First-principles data

Formula  Space group  Method  Remark  Formation energy referenced to the I4/mmm phases of Ba$_2$BeN$_2$ and Ca$_2$BeN$_2$ [meV atom⁻¹]
orthorhombic BaCaBeN$_2$  Cmcm  HSE06 hybrid DFT  doubtful: the cell and its end members may not have kept one structure  80.92